DFT results

Q: What does r2SCAN molecular dynamics give for the recoil ejection of O from the surface of aminated monoclinic HfO2(001), with 3.8 bridging NH2 and 3.8 bridging OH per nm² (kick along the outward normal to the O atom, which has 2 O-Hf bonds to the surface and lies 1.25 Å below the highest atom, 1.06 nm² cell at 0 K) (remark: not checked against measurements; from the kinematics of one elastic head-on hit from behind, so not a sputtering threshold)?
A: The minimum He ion energy to give the threshold recoil is 16.9 eV, the minimum Ne ion energy to give the threshold recoil is 11.0 eV, the minimum Ar ion energy to give the threshold recoil is 13.2 eV, the minimum Kr ion energy to give the threshold recoil is 20.1 eV, the minimum Xe ion energy to give the threshold recoil is 27.9 eV and the minimum electron energy to give the threshold recoil is 73.6 keV.